First-principles data

conversion of surface-bound cyclo[C(CH<sub>2</sub>CH)CH(O)CHCHCHCH] to cyclo[C(CHCH)CH(O)CHCHCHCH] by O adatoms, with OH* as co-product, on Ru(10-11) was studied in RPBE//rev-vdW-DF2, where its activation barrier from the separately adsorbed reactants equals 1.49 eV.
The etch step F2(g) → F (on a further Si) + F (on its neighbour Ge and a further Si), with the surface's Ge-Si parted (the first reaction of F2 near the Si-Ge back bond of (*Ge)2SiF2; once the site has reacted with 1 F2; Ge in place of two of the site's Si neighbours) on Si(100) 2×1 with both atoms of every dimer bearing one F (1.18 nm² supercell) was studied in transition-state theory on r²SCAN+rVV10 (remark: this method missed its lab check on barriers; another bond may react more easily; the saddle may be that of another motion), where its log10 of the rate of crossing the barrier in s⁻¹ (from the gas at 1 Torr, per free site, 250 °C) equals 4.4 and its log10 of the rate of crossing the barrier in s⁻¹ (from the gas at 1 Torr, per free site, 600 °C) equals 4.2.
The reaction [C4H9O3P]H* + MoOCl4 → [C4H9O3P]MoOCl3* + HCl at a full inhibitor layer of butylphosphonic acid (bound by BuPO3H2 → PC4H10O3* + ½ H2; 5.9 per nm²) on bare Mo(110) (1.54 nm² cell, gas at 10 Pa) was studied in transition-state theory on rev-vdW-DF2//r²SCAN+rVV10 (remark: not checked against measurements; each molecule is taken to wait as the bound ion; from a constrained structure, not a true saddle; its electronic state is in doubt; the adsorbed precursor is ionized, so this holds only at about one per cell; with estimated vibrations), where its Arrhenius activation energy of the reaction from the adsorbed state (400 °C) equals 5.13 eV and its log10 of the rate constant of the reaction from the adsorbed state in s⁻¹ (400 °C) equals -26.2.
Within DD-r²SCAN, hafnium-site lead in monoclinic hafnium oxide (P2<sub>1</sub>/c, no. 14) (charge-state-specific ground-state geometry) (remark: not checked against measurements) is found to have a lowest principal value of the elastic dipole (positive if it expands the crystal) (charge -2, Fermi level at the valence band top) of 16.8 eV, a middle principal value of the elastic dipole (positive if it expands the crystal) (charge -2, Fermi level at the valence band top) of 22.0 eV and a highest principal value of the elastic dipole (positive if it expands the crystal) (charge -2, Fermi level at the valence band top) of 30.6 eV.
Within HSE06-D3(BJ)//r²SCAN+rVV10, the reaction As (adatom) + Si (top layer) → As (top layer) + Si (adatom) (an adatom's exchange into the top layer) on clean Si(001)-2×1, strained by −3.0% in its plane (2.22 nm² cell) (remark: not checked against measurements; a bare dimer is flat rather than buckled in some state) is found to have an activation barrier of 1.12 eV, a reverse barrier of 0.92 eV and an overall barrier (largest rise from any state to a later one) of 1.12 eV.
The reaction CH3O3S* + H2 → MeSO3H + H* at a full inhibitor layer of methanesulfonic acid (bound by MeSO3H + OH* → CH3SO3* + H2O; 3.4 per nm²) on non-crystalline SiO<sub>2</sub> with 4.1 surface OH groups per square nanometer (at a gas pressure of 10 Pa, in a 1.45 nm² simulation cell) was studied in transition-state theory on r²SCAN+rVV10 (remark: this method missed its lab check on layers' densities and losses; one patch of a glass that a learned potential made; the slab has a lower form), where its Arrhenius activation energy of the reaction from the adsorbed state (250 °C) equals 1.75 eV, its log10 of the prefactor of the reaction from the adsorbed state in s⁻¹ (250 °C) equals 9.9, its log10 of the rate constant of the reaction from the adsorbed state in s⁻¹ (250 °C) equals -6.9, its log10 of the reverse rate constant in s⁻¹ (250 °C) equals 2.3, its Arrhenius activation energy of desorption of the gaseous product (250 °C) equals 0.64 eV and its log10 of the prefactor of desorption of the gaseous product in s⁻¹ (250 °C) equals 16.8.
A Ga atom (bonded to 4 O at 1.78 to 1.86 Å) in amorphous InGaZnO4 of low density (4.75 g/cm³) (defect-free, quenched sample 1) was studied in HSE06 on r²SCAN geometries (remark: such values missed their lab check; a learned potential made the glass; the sign means little, as η is near 1), where its quadrupole coupling C_Q of ⁷¹Ga equals -14.0 MHz.
Within rev-vdW-DF2, an ordered monolayer of the aminosilane C10H17NSi (O-H* + R-SiMe2(NMe2) → O-SiMe2R* + HNMe2, R = phenyl) on surface-hydroxylated alpha-Al<sub>2</sub>O<sub>3</sub>(0001) with bridged OH groups at an areal density of 15.3 nm⁻² (coverage 2.56 molecules nm⁻², 2 per surface cell) (remark: this kind of calculation missed its lab check; such tilts were far too large) is found to have a mean tilt of the tails from the surface normal of 39 degrees.
Within ωB97M-V without VV10//ωB97X-D3(BJ), gaseous SI (name: sulfur monoiodide) (remark: not checked against measurements) is found to have a mean static electronic polarizability of 8.45 Å³.
Within scalar-relativistic ωB97M-V, an isolated K⁰–Re⁰ atom pair (lowest-energy state found, with respect to the isolated atoms) (remark: not checked against measurements) is found to have an interaction energy (0.3 Å apart) of 8181.4 eV, an interaction energy (0.35 Å apart) of 5469.9 eV, an interaction energy (0.4 Å apart) of 3767.1 eV, an interaction energy (0.45 Å apart) of 2643.7 eV, an interaction energy (0.5 Å apart) of 1899.2 eV and an interaction energy (0.6 Å apart) of 1050.9 eV.
The reaction Ru(tmm)(CO)3 → Ru(tmm)(CO)2* + CO (Ru(tmm)(CO)3 = tricarbonyl(trimethylenemethane)ruthenium) at a full inhibitor layer of acetylacetone (enol) (bound by Hacac + NH2* → C5H7O2* + NH3; 3.4 per nm²), less one molecule per cell, on amorphous Si3N4 with 4.3 NH2 and 4.3 NH per nm² (1.16 nm² cell) was studied in rev-vdW-DF2//r²SCAN+rVV10 (remark: not checked against measurements; from a constrained structure, not a true saddle; its edge-sharing tetrahedra may be unusually reactive; one patch of a glass that a learned potential made; the slab has a lower form), where its transition-state energy (relative to the separated reactants) equals 1.34 eV, its activation barrier (from the adsorbed state) equals 1.92 eV and its shift of the transition-state energy by the inhibitor (inhibited less uninhibited surface, each at its best site) equals 0.35 eV.
Within r²SCAN + Landauer transport, the Σ31 (7-32)[11-2] symmetric tilt grain boundary in fcc Cu (remark: this method missed its lab check; a lower structure may exist) is found to have a specific resistance of 0.0937 fΩ m², a mean electron reflection probability of 9.64 % and a Landauer conductance per area of 1.028 ×10¹⁵ S/m².